| crystal | symmetry | case | method | result |
|---|---|---|---|---|
| LiBaBO3 | P21/c, no. 14 | zinc substituting for boron, x_Zn = 25% | LDA | net spin magnetisation per cell 1 μ_B; max. atomic spin moment m_s 0.245 μ_B |
| scandium gallium aluminum nitride Sc3GaAl4N8 | Cm | - | PBEsol | calculated largest eigenvalue gap in the neighborhood of the Fermi level 3.035 eV; calculated energy gap between occupied and unoccupied states 3.035 eV |
| hafnium zirconium titanium nitride Hf3Zr3TiN7 | I4mm | substitutional C impurity at the N site (C_N) (site 5 of 7), 14.3% C | mBEEF | density of states within about 0.4 eV of the Fermi energy 0.324 states/eV per atom |
| Ca-Pd-Au compound Ca5Pd4Au | P4/mmm | neutral vacancy on the Ca sublattice (V_Ca) (site 2 of 3), 40-atom cell | r2SCAN+SOC | density of states within about 0.4 eV of the Fermi energy 0.354 states/eV per atom |
| ordered Ta0.8Nb0.2W | P4/mmm | substitutional Sn impurity at the Nb site (Sn_Nb), 1 in 4 | r2SCAN+SOC | substitution energy 1.5 eV |
| cesium gold fluoride CsAu2F7 | C2/c | (001) face, 9.4 Å film | HSE06 | mean distance to the closest neighbouring atom 2.027 Å; extent of the slab's atomic coordinates along the surface normal 9.096 Å; closest atom–atom distance 1.884 Å |
| (100)-oriented Ag2HgGeSe4 surface | I-42m | 11.8 Å film | HSE06 | calculated E_g 1.5 eV |
| ordered Hf0.25Zr0.75N | P-6m2 | neutral Hf on the Zr site (Hf_Zr) (site 2 of 2), 32-atom cell | rev-vdW-DF2 | density of states within about 0.4 eV of the Fermi energy 0.269 states/eV per atom |